Simulation summary

According to AM05, O at the N position (site 4 of 4) in HfZr₅N₆ in Pmmm (1 in 12) has a density of states within about 0.4 eV of the Fermi level of 0.316 states/eV per atom.

At the PET-MAD-S 1.6 (machine-learned potential) level, the (010) facet of MgCd₃S₂Se₂ in Cm (4.2 Å film) shows a surface energy of 0.38 J/m².

At the PBEsol level, Bi at the Hf position in HfTeF₂ in P4/mmm (1 in 8) shows a lattice constant a of 4.180 Å, a lattice constant c of 5.556 Å, a mean distance from the doped site to its 4 nearest neighbours of 2.275 Å and a change in volume per atom of 3.838 %.

According to PBEsol, Sb at the Si position in Sc₄Ir₇Si₆ in Im3̄m (1 in 12) (remark: doubtful: it includes the strain energy of another functional's geometry) has a substitution energy of 1.48 eV.